DFT results

Compound & System & Method & Remark & Smallest-magnitude principal value of the ¹⁷⁷Hf hyperfine tensor [MHz] & ¹⁷⁷Hf principal hyperfine coupling constant (middle by magnitude) [MHz] & Hafnium-177 hyperfine interaction tensor eigenvalue farthest from zero [MHz] \\
\hline
m-HfO$_{2}$ & C$_{\mathrm{O}}$–Si$_{\mathrm{Hf}}$, charge +3, spin 1/2, on the O site with 3 Hf at a mean 2.08 Å, about C1 symmetry, nucleus: Hf with 7 O at 2.02 to 2.32 Å, 3.35 Å from the atom with the most spin & HSE06 hybrid DFT & the isotropic part lacks core polarization & 9.12 & 9.27 & 11.7 \\